DFT results

HISS run on an O vacancy with added H and F near the interface of amorphous Al2O3 on amorphous InGaZnO4, 0.7 Å into the amorphous InGaZnO4 from interface 2 (remark: one site in one model; a lower structure may be missing; an unsure charge correction; not checked against measurements) finished: binding energy (positive if bound) relative to a free H atom and a free F atom (charge +2 before and after) = 9.12 eV, binding energy (positive if bound) relative to a free H atom and a free F atom (Fermi level at the VBM of amorphous InGaZnO4) = 9.12 eV, binding energy (positive if bound) relative to a free H atom and a free F atom (Fermi level at mid-gap of amorphous InGaZnO4) = 9.12 eV, binding energy (positive if bound) relative to a free H atom and a free F atom (Fermi level at the CBM of amorphous InGaZnO4) = 9.12 eV
DFT-r2SCAN run on O vacancy with added H and F near the a-SiO2/a-InGaZnO4 interface (model 2), 6.6 Å into the a-InGaZnO4 from interface 1 (remark: one site in one model; not checked against measurements) finished: binding energy (positive if bound) relative to a free H atom and a free F atom (charge 0 before and after) = 7.78 eV, binding energy (positive if bound) relative to a free H atom and a free F atom (Fermi level at the CBM of amorphous InGaZnO4) = 8.62 eV